- high-Σ asymmetric grain boundary in fcc Cu (Σ75, 52.2°, planes (3 -4 0)/(2 -11 10)) with interstitial H, site ranked 48 of 151 from the most stable by a learned potential, 1.04 solute atoms per nm²: DFT-PBEsol (remark: not checked against measurements) binding energy relative to the solute's most stable bulk Cu site, negative when bound -0.07 eV